DFT results

According to r²SCAN+rVV10, CsSbS2 (space group P2_1/c) has a D_calc of 4.12 g cm⁻³, a decomposition energy ΔE_d (compound minus competing phases) of -24 meV per atom and an energy of cohesion of 3.32 eV atom⁻¹.

According to r²SCAN, for the best-conducting or the mean polarisation, YNi3Si2 (space group C2/m) (remark: above a zero of ε1 at 1.32 eV that is too damped to count) has a lowest plasmon energy (best-conducting or mean polarization) of 17.61 eV.

According to rev-vdW-DF2, titanium(III) oxyfluoride (TiOF) (space group Pmmn) has a D_calc of 3.97 g cm⁻³, a decomposition energy ΔE_d (compound minus competing phases) of 88 meV per atom and a density of states at the Fermi level of 0.49 per eV per atom. In experiments on TiOF (rutile, P42/mnm), the density is 4.22 g/cm³ (X-ray density, X-ray cell).

According to DFT-r2SCAN, the (10-10) surface of Nd2Zn6Ge3 (space group P-62m) has a surface energy per unit area of 1.15 J/m2.